formula; symmetry; method; result
Li6CrF12; R-3; r²SCAN; "electron density of states mass 31 m_e; effective density of conduction states at 300 K 4.4e+21 per cm³; distance to the next conduction band 0.00 eV; hole mass 10 m_e; hole density of states mass 7.0 m_e; effective density of valence states at 300 K 4.6e+20 per cm³"
NbCoRh; Cmcm; r²SCAN; "nearest neighbours (Nb–Co) 2.54 Å; nearest neighbours (Co–Rh) 2.65 Å"
Ba4Y2Cu5O14; Cm; HSE; computed band gap 0.00 eV
K2C2O4; Pbam; GW (G0W0@r²SCAN); "computed least direct gap 6.69 eV; quasiparticle weight at valence top 0.81; quasiparticle weight at conduction bottom 0.84"